Calculated properties

Crystal & Space group & Case & Method & Remark & Computed energy band gap [eV] \\
\hline
Au4Ag4Sn & I4/mmm & - & DFT (LDA) & - & 0.00 \\
SiCl4 & I-43m & P = 1 GPa & HSE06+D3 & - & 7.20 \\
InGaF6 & R-3 & - & MN15-L & - & 5.68 \\
Zr3S3Se2Te & Cm & -4.5% (001) biaxial strain, out-of-plane dimension fixed & HSE06+D3(BJ) & - & 0.00 \\
NiSe2 & C2/m & +3.6% biaxial strain in the (001) plane & BLYP & - & 0.00 \\
Mg2Hg2SSe3 & R3m & +0.75% axial strain in the [1-100] direction & DFT-PBEsol & doubtful: the gap is so narrow that the bands may be crossed or inverted & 0.02 \\
Y2IrCo & P4/mmm & - & WC & - & 0.00 \\
AuHgS & Cmcm & - & DFT-HSE06 & - & 0.00 \\